Within HSE, the Pd_Al defect in ordered Ga0.25Al0.75P [P-43m, no. 215] (chemically ordered alloy) is found to have a highest stable charge of 1 e and a lowest stable charge of -2 e.